We ran r2SCAN+D3(BJ) on ZrS2 in R-3m (under 2 GPa pressure) and found that its volume is 22.0 Å³/atom.
When CoPd3 in Pm-3m is calculated with r2SCAN+rVV10, the volume is 14.1 Å³/atom.